{"compound": "RbCsCaH4", "space_group": "I4mm", "method": "BLYP", "hole effective mass m_h* harmonically averaged over directions [m_e]": 1.317}
{"compound": "rhombohedral Al3 As1 In2 Sb4", "space_group": "R3m", "method": "r²SCAN", "remark": "doubtful: the gap is so narrow that the bands may be inverted", "hole effective mass m_h* harmonically averaged over directions [m_e]": 0.121}